First-principles data

| Crystal | Symmetry | Functional | Bulk modulus K [GPa] |
|---|---|---|---|
| Pb2HgI4 | C2/m, No. 12 | rev-vdW-DF2 | 6 |
| Al4NiLaGe2 | R-3m, No. 166 | MACE-MPA-0 (machine-learned potential) | 77 |
| GaHg2AgSe2S2 | Fmm2, No. 42 | DFT (LDA) | 66 |
| Ta3ZrGe4Te4 | I4mm, No. 107 | rVV10 | 51 |
| Ba4Te3O | Pm-3m, No. 221 | DFT-HSE06 | 33 |
| Ga3Zr5HfO3 | Cm, No. 8 | DFT-PBEsol | 152 |
| AgIrW2 | Pmmm, No. 47 | MACE-MPA-0 (machine-learned potential) | 293 |
| TaLuP2 | P63/mmc, No. 194 | DFT-PBEsol | 145 |
| Ba2NaSbO | P4/mmm, No. 123 | DFT-PBEsol | 44 |
| ordered AlAs0.75Sb0.25 | R3m, No. 160 | DFT-PBEsol | 66 |
| Mg6TiO8 | Fm-3m | DFT-PBEsol | 140 |
| W6AlGa2C3 | Cm | DFT-PBEsol | 212 |
| InAl2PAs2 | I-4m2 | DFT (LDA) | 75 |
| AuNaRbSb | Ama2, No. 40 | PET-OMAD-S (machine-learned potential) | 19 |
| In2SrH2 | P-3m1, No. 164 | PET-OMAD-S (machine-learned potential) | 39 |
| ordered LiIn0.5Al0.5SeS | C2, No. 5 | PET-MAD-S 1.6 (machine-learned potential) | 43 |